First-principles data

monoclinic Mo<sub>2</sub>W<sub>2</sub>V<sub>7</sub> (001) surface (C2/m), 17.1 Å thick by r²SCAN+rVV10 → work function 4.2 eV